TlHgICl2 (P2_1/m) / r²SCAN+rVV10 / effective hole mass parallel to b 1.4 m_0 / hole effective mass mh* at 11° to the [101] axis 1.9 m_0 / hole effective mass mh* at 16° to the [10−1] axis 6.2 m_0
LiTi2I6 (P-1) / r²SCAN+U+rVV10 / effective hole mass along a direction tilted 11° from the normal to the a–b plane 15 m_0 / hole mass 17° off the (010) normal 29 m_0
CaRh3O6 (P2_1/m) / r²SCAN / effective hole mass parallel to b 12 m_0 / hole effective mass at 4° from the a axis 19 m_0 / effective hole mass along a direction tilted 4° from the normal to the a–b plane 28 m_0
IrTe6Br3 (R-3c) / r²SCAN+rVV10 / mh (∥ ab) 0.97 m_0 / c-axis hole effective mass 1.2 m_0
hilgenstockite (Ca4O(PO4)2) / r²SCAN / a-axis hole mass mh,a 9.6 m_0
Sr2ThZrN4 (P2/m) / r²SCAN / a-axis hole mass mh,a 0.24 m_0 / effective hole mass parallel to b 0.56 m_0 / effective hole mass along the ab-plane normal 1.1 m_0
Na3Ho2ScTe6 (C2/m) / r²SCAN+rVV10 / a-axis hole mass mh,a 0.34 m_0 / effective hole mass parallel to b 0.34 m_0 / effective hole mass along the ab-plane normal 2.6 m_0
HoICl2 (C2/m) / r²SCAN+rVV10 / effective hole mass along the ab-plane normal 3.2 m_0 / a-axis hole mass mh,a 12 m_0 / effective hole mass parallel to b 20 m_0
Sr3ZrF10 (Cmcm) / r²SCAN / c-axis hole effective mass 7.4 m_0 / effective hole mass parallel to b 9.0 m_0 / a-axis hole mass mh,a 31 m_0
Rb2Cu2CdCl6 (C2/m) / r²SCAN+rVV10 / effective hole mass parallel to b 1.2 m_0 / hole effective mass mh* at 8° to the [10−1] axis 4.6 m_0 / hole effective mass mh* at 26° to the [101] axis 18 m_0
C13H18ClNO2 (P-1) / r²SCAN+rVV10 / hole effective mass mh* at 22° to the [10−1] axis 2.9 m_0 / hole effective mass mh* at 27° to the [111] axis 15 m_0
Y(NO3)3 (P2_1/c) / r²SCAN+rVV10 / c-axis hole effective mass 8.2 m_0 / effective hole mass parallel to b 14 m_0 / mh* normal to the bc plane 34 m_0